Computed values

Formula & Symmetry & Case & Method & Root-mean-square displacement of Te along one axis at 298 K by r2SCAN with dispersion forces [Å] \\
\hline
ordered OsTe₀.₇₅Se₁.₂₅ & R3, rhombohedral & element: Te & r2SCAN+rVV10, harmonic & 0.053 \\